First-principles data

## neutral Ta atom interacting with a neutral Re atom in vacuum, zero of energy at infinitely separated atoms, lowest electronic state obtained
scalar-relativistic ωB97M-V results
remark: not checked against measurements
interaction energy at a separation of 0.45 Å: 7239.7 eV
interaction energy at a separation of 0.5 Å: 5085.7 eV
interaction energy at a separation of 0.6 Å: 2571.3 eV
interaction energy at a separation of 0.7 Å: 1382.7 eV
interaction energy at a separation of 0.8 Å: 778.4 eV
interaction energy at a separation of 0.9 Å: 449.2 eV

## neutral B atom interacting with a neutral Rb atom in vacuum, zero of energy at infinitely separated atoms, lowest electronic state obtained
scalar-relativistic ωB97M-V results
remark: not checked against measurements
interaction energy at a separation of 0.4 Å: 811.0 eV
interaction energy at a separation of 0.45 Å: 590.1 eV
interaction energy at a separation of 0.5 Å: 439.7 eV
interaction energy at a separation of 0.6 Å: 261.4 eV
interaction energy at a separation of 0.7 Å: 165.9 eV
interaction energy at a separation of 0.8 Å: 107.9 eV

## neutral Sn atom interacting with a neutral Cs atom in vacuum, zero of energy at infinitely separated atoms, lowest electronic state obtained
scalar-relativistic ωB97M-V results
remark: not checked against measurements
interaction energy at a separation of 2.4 Å: 1.627 eV
interaction energy at a separation of 2.6 Å: 0.427 eV
interaction energy at a separation of 2.8 Å: -0.506 eV
interaction energy at a separation of 3 Å: -1.096 eV

## neutral He atom interacting with a neutral Al atom in vacuum, zero of energy at infinitely separated atoms, lowest electronic state obtained
scalar-relativistic MP2 results
remark: not checked against measurements
interaction energy at a separation of 0.6 Å: 66.55 eV
interaction energy at a separation of 0.7 Å: 40.91 eV
interaction energy at a separation of 0.8 Å: 25.34 eV
interaction energy at a separation of 0.9 Å: 15.91 eV
interaction energy at a separation of 1 Å: 10.19 eV
interaction energy at a separation of 1.1 Å: 6.699 eV

## an isolated pair of neutral Zn and Sn atoms, lowest electronic state found, relative to the separate atoms
scalar-relativistic Hartree-Fock results
remark: not checked against measurements
interaction energy at a separation of 1.3 Å: 44.37 eV
interaction energy at a separation of 1.4 Å: 29.21 eV
interaction energy at a separation of 1.5 Å: 19.50 eV
interaction energy at a separation of 1.6 Å: 13.12 eV
interaction energy at a separation of 1.8 Å: 5.931 eV
interaction energy at a separation of 2 Å: 2.530 eV

## an isolated pair of neutral Ga and Hf atoms, lowest electronic state found, relative to the separate atoms
scalar-relativistic Hartree-Fock results
remark: not checked against measurements; lacks spin-orbit coupling, which matters here
interaction energy at a separation of 1 Å: 169.3 eV
interaction energy at a separation of 1.1 Å: 108.9 eV
interaction energy at a separation of 1.2 Å: 71.36 eV
interaction energy at a separation of 1.3 Å: 47.21 eV
interaction energy at a separation of 1.4 Å: 31.59 eV
interaction energy at a separation of 1.5 Å: 21.42 eV

## neutral Fe atom interacting with a neutral Sn atom in vacuum, zero of energy at infinitely separated atoms, lowest electronic state obtained
scalar-relativistic LDA results
remark: not checked against measurements
interaction energy at a separation of 2.2 Å: -3.115 eV

## neutral Rh atom interacting with a neutral Bi atom in vacuum, zero of energy at infinitely separated atoms, lowest electronic state obtained
scalar-relativistic Hartree-Fock results
remark: not checked against measurements; lacks spin-orbit coupling, which matters here
interaction energy at a separation of 2 Å: 4.909 eV
interaction energy at a separation of 2.2 Å: 1.884 eV
interaction energy at a separation of 2.4 Å: 0.478 eV